First-principles data

| Formula | Symmetry | Theory | B0 [GPa] |
|---|---|---|---|
| B2 Co1 Cr1 O6 | C2/c, #15 | r²SCAN+U | 219 |
| CsTe2O6 | R-3m | r2SCAN | 118 |
| Nd1 O4 Sr3 | Pm3̄m, #221 | r2SCAN | 108 |
| Bi1 K1 P2 S6 | P2₁, #4 | r2SCAN | 16 |